First-principles data

When tetragonal Y<sub>3</sub>Si<sub>6</sub>N<sub>11</sub> in P4bm, #100 is calculated with PBEsol, at the ground state's structure, the predicted Ce³⁺ 5d level position below the host CBM is 0.69 eV.